Crystal  Space group  Case  Method  Remark  Result
wurtzite zinc oxide  -  Co-on-Zn substitution, 1 × 10^20 defects per cm^3, each with charge +1 and 4 unpaired electrons, no phonon scattering by free carriers  r2SCAN + T-matrix and Boltzmann transport  this method missed its lab check on dopants that give free carriers; leaves out scattering by the defect's spin or reorientation; the change in the bonds probably reaches beyond the atoms calculated; the longest shear waves are probably too slow  mean phonon-defect scattering rate from the mass change alone (0.5 THz) 0.00012 ns⁻¹; mean phonon-defect scattering rate from the mass change alone (1 THz) 0.0018 ns⁻¹
indium gallium zinc oxide (ZnInGaO₄)  R3m, no. 160  Co-on-In substitution, ordered structure, neutral charge state, defect concentration 1×10²⁰ cm⁻³  PBEsol (partly with r2SCAN force constants) + T-matrix and Boltzmann transport  the same calculation in r2SCAN missed its lab check; the real, disordered material conducts heat much less well  mean phonon-defect scattering rate from the mass change alone (3 THz) 11 ns⁻¹
β-Ga2O3  C2/m  C on O's site, threefold (two tetrahedral Ga neighbors) O site, charge -1, 1 unpaired electron, no free-carrier scattering, 1e20 defects/cm³  PBEsol (partly with r2SCAN force constants) + T-matrix and Boltzmann transport  the same calculation in r2SCAN missed its lab check on dopants that give free carriers; leaves out scattering by the defect's spin or reorientation  mean phonon-defect scattering rate from the mass change alone (1.5 THz) 0.0013 ns⁻¹; mean phonon-defect scattering rate from the mass change alone (2 THz) 0.0049 ns⁻¹; mean phonon-defect scattering rate from the mass change alone (3 THz) 0.029 ns⁻¹; mean phonon-defect scattering rate from the mass change alone (4 THz) 0.082 ns⁻¹; mean phonon-defect scattering rate from the mass change alone (6 THz) 4.7 ns⁻¹